DFT results

| crystal | space group | method | result |
|---|---|---|---|
| VFeCu | Cmcm | r2SCAN | average spin moment per V atom including induced moments 1.76 μ_B; average spin moment per Fe atom including induced moments 2.2 μ_B |
| Tb3Ru4Al12 | P63/mmc | r2SCAN | atomic volume 16.7 Å^3/atom |
| Zr4RhAl | I422 | r2SCAN | stiffness coefficient c11 170 GPa; stiffness coefficient c12 108 GPa; stiffness coefficient c13 92.5 GPa; stiffness coefficient c33 164 GPa; stiffness coefficient c44 37.0 GPa; stiffness coefficient c66 14.9 GPa |
| Cs2GaH6Mn | P-3m1 | HSE06 | calculated band gap 3.00 eV |
| FO4PaV | C2/m | r2SCAN shifted to the HSE06 gap | static index of refraction (electronic only) 2.10; high-frequency relative permittivity 4.43; n(589 nm) 2.30; Δn(λ → ∞) 0.041; birefringence Δn at 589 nm 0.135; direct optical absorption onset E_onset at 1 μm⁻¹ 2.54 eV |
| AlGa8 | P-1 | r2SCAN | spectral width of the indefinite-permittivity range 0.00 eV; avg. Im ε_inter for λ from 800 to 2500 nm 74 |
| Ge6Hf4Ir7 | Im-3m | r2SCAN | average QTAIM atomic volume of Hf 12.7 Å³; average QTAIM atomic volume of Ir 19.1 Å³; average QTAIM atomic volume of Ge 14.5 Å³ |
| O6Sr2VZr | Pnma | r2SCAN+U | absolute value of the nuclear quadrupole coupling constant of zirconium 9.92 MHz; frequency of the uppermost Zr NQR line 2.69 MHz; V_zz(V) 4.43 ×10²¹ V/m²; asymmetry parameter of the electric field gradient at V 0.18; absolute value of the nuclear quadrupole coupling constant of vanadium 5.57 MHz; frequency of the uppermost V NQR line 1.19 MHz |
| Cu2MnSe3SnTe | Cm | r2SCAN+rVV10 | CBM effective mass 0.12 m0 |
| Ge2Pt7Zn | I4/mmm | r2SCAN | imaginary dielectric function ε_2 (interband only) at 0.5 eV 112; imaginary dielectric function ε_2 (interband only) at 0.75 eV 56; imaginary dielectric function ε_2 (interband only) at 1 eV 37; imaginary dielectric function ε_2 (interband only) at 1.25 eV 57; imaginary dielectric function ε_2 (interband only) at 1.5 eV 32; imaginary dielectric function ε_2 (interband only) at 2 eV 25 |
| Al7Pt4Y3 | C2/m | r2SCAN | average QTAIM atomic volume of Y 15.0 Å³; average QTAIM atomic volume of Pt 34.6 Å³; average QTAIM atomic volume of Al 10.2 Å³ |
| monoclinic ZrO2 | P21/c | r2SCAN | stiffness coefficient c11 320 GPa; stiffness coefficient c12 175 GPa; stiffness coefficient c13 88.1 GPa; stiffness coefficient c22 397 GPa; stiffness coefficient c23 165 GPa; stiffness coefficient c33 249 GPa |
| Pr3Tl | Pm-3m | r2SCAN | real part of the dielectric function at 633 nm -10; imaginary part of the dielectric function at 633 nm 25 |
| Cu2InS2Se | Cc | r2SCAN | nearest-neighbour Cu–S distance 2.27 Å; nearest-neighbour Cu–Se distance 2.44 Å; nearest-neighbour In–S distance 2.47 Å |
| Sc8RhGa3 | P63mc | r2SCAN | maximum ρλ over the transport axes 547 ×10⁻¹⁶ Ω m² |
| Br4CoHg | P-42c | r2SCAN+U+rVV10 | convex hull distance ΔE_hull 50 meV atom⁻¹; calculated density 5.17 g/cc; heat of formation with spin-orbit effects included -0.559 eV atom⁻¹ |